Calculations on Mg<sub>4</sub>NiSn [Immm, #71] with DFT-r2SCAN yield an average Mg Bader charge of 1.45 e, an average Ni Bader charge of -2.91 e and an average Sn Bader charge of -2.89 e.
Calculations on Ti<sub>2</sub>FeCo [Fm-3m, #225] with DFT-r2SCAN yield an average Ti Bader charge of 1.29 e, an average Fe Bader charge of -1.27 e and an average Co Bader charge of -1.30 e.